{"compound": "Ra2BiTaO6", "space_group": "R-3", "method": "DD-r2SCANH with spin-orbit coupling", "calculated VBM–CBM gap [eV]": 3.59}
{"compound": "FeMoSi", "space_group": "Pnma", "method": "r²SCAN", "maximum local moment m_max [μB]": 2.43, "net magnetization [T]": 0.00, "magnitude of the spin polarization at the Fermi level [%]": 0.0, "FM stabilisation energy against the most favourable competing order [meV per magnetic atom]": -31}
{"compound": "K2CeS3", "space_group": "Cmmm", "method": "r²SCAN", "density [g/cm³]": 2.91, "cohesion energy [eV atom⁻¹]": 4.15}
{"compound": "WHg3O6", "space_group": "P-1", "method": "r2SCAN+rVV10", "magnetization M [μB per atom]": 0.00}